{"compound": "film of WIr3 on Si(001)", "method": "r²SCAN", "interfacial energy per unit area (γ_int) [J/m^2]": -0.08}
{"compound": "PdTe2 on GaAs(001)", "method": "r²SCAN", "interfacial energy per unit area (γ_int) [J/m^2]": 0.37}
{"compound": "ReSi on ZnO(0001)", "method": "r²SCAN", "interfacial energy per unit area (γ_int) [J/m^2]": 1.11}
{"compound": "LaPt5 on O-terminated diamond(001)", "method": "r²SCAN", "interfacial energy per unit area (γ_int) [J/m^2]": -0.97}
{"compound": "ErAs on ZnTe(001)", "method": "r²SCAN", "interfacial energy per unit area (γ_int) [J/m^2]": 0.36}
{"compound": "film of CoAl on InGaP2(001)", "method": "r²SCAN", "interfacial energy per unit area (γ_int) [J/m^2]": 1.11}
{"compound": "film of TaPd2 on ZnO(0001)", "method": "r²SCAN", "interfacial energy per unit area (γ_int) [J/m^2]": -0.86}
{"compound": "PdSn4 on 6H-SiC(000-1)", "method": "r²SCAN", "interfacial energy per unit area (γ_int) [J/m^2]": 1.43}